DFT results

Within PET-OMat-S (machine-learned potential), PbRhZrLi (F-43m) (remark: without LO-TO splitting) is found to have a top zone-centre optical mode of 351 cm^-1. Within GGA-PBEsol, WMo2Al (Fm-3m) is found to have a DOS within ~0.4 eV of E_F of 0.844 states/eV per atom. Within MACE-MPA-0+D3(BJ) (machine-learned potential), Ti at the vanadium position in VLiRb2S4 (Fddd) (1/4 substitution) is found to have a substitutional energy of -0.4 eV. The (001) surface plane of V2NiS4 (C2/m) (film 15.6 angstroms in thickness) was studied in r²SCAN, where its electron work function equals 5.4 eV.